Simulation summary

Formula; Space group; System; Theory; Remark; Result
IrO5W; Amm2, orthorhombic; neutral vacancy on the oxygen sublattice (V_O) (next to 1 Ir and 1 W), 28 atoms/cell; HSE06 hybrid DFT; -; near-Fermi-level density of states (DOS, window half-width ≈ 0.4 eV) 0.190 states/eV per atom
α-magnesium sesquicarbide; -; gold substitutional on magnesium (Au_Mg), substituted fraction x = 1/12; HSE06 hybrid DFT; doubtful: it includes the strain energy of another functional's geometry; ΔE_sub 3.68 eV
(110) AgAuSb surface; F-43m, cubic; slab thickness = 13.6 Å; r2SCAN meta-GGA; -; surface energy σ 0.51 J m⁻²
Al2OSc6; Fm-3m, cubic; carbon substitutional on oxygen (C_O), substituted fraction x = 1/4; DFT (PBEsol); -; near-Fermi-level density of states (DOS, window half-width ≈ 0.4 eV) 0.903 states/eV per atom
Ga2S4Se; I4/m, tetragonal; -; HSE06 hybrid DFT; doubtful: the cell and its end members may not have kept one structure; Ga2Se5–Ga2S5 mixing energy (I4/m endmembers as reference) -82.99 meV/atom
IScTe; Pmmn, orthorhombic; two-dimensional crystal, 3 layers thick; DFT-LDA; -; electron affinity (EA) 4.74 eV
Sr4IrAu; P4/mmm; (101) surface, 12.7 Å film; HSE06 hybrid DFT; doubtful: it includes the strain energy of another functional's geometry; surface energy σ 0.39 J m⁻²
AuRh2Y4; -; thin film exposing the (10-11) face, ≈12-Å-thick layer, indices in the ordered crystal's lattice basis; DFT (PBEsol); -; "a-axis length 4.829 Å; b lattice parameter 15.97 Å; mean nearest-neighbor separation 2.806 Å; distance between the outermost atomic planes 11.26 Å"
(100) AgAuPdY surface; I-4m2, tetragonal; slab thickness = 8.3 Å; HSE06 hybrid DFT; -; work function 3.71 eV
TaCo2Al; Fm-3m; (110) surface, 8.3 Å film; DFT-LDA; -; magnetic moment per atom 0.00 Bohr magnetons per atom
(001) Ag4Au4Pt surface; I4/mmm, tetragonal; slab thickness = 8.2 Å; DFT (PBEsol); -; work function 4.87 eV
titanium disilicide; P3_212, trigonal; iridium substitutional on titanium (Ir_Ti), substituted fraction x = 1/9; r2SCAN meta-GGA; -; ΔE_sub 0.38 eV
(110) Ag2BaSe2SiTe2 surface; Fmm2, orthorhombic; slab thickness = 14.5 Å; r2SCAN meta-GGA; -; surface energy σ 0.22 J m⁻²
(001) AsPd2Se surface; P2_1/c, monoclinic; slab thickness = 5.7 Å; TM; doubtful: it includes the strain energy of another functional's geometry; surface energy σ 0.92 J m⁻²
Hf4SSe3Te4; Pm, monoclinic; -; r2SCAN meta-GGA; -; computed energy gap between occupied and unoccupied states 0.000 eV
Co5Se8; I-4m2, tetragonal; neutral interstitial hydrogen atom (H_i), 26 atoms/cell; r2SCAN+rVV10; -; near-Fermi-level density of states (DOS, window half-width ≈ 0.4 eV) 0.489 states/eV per atom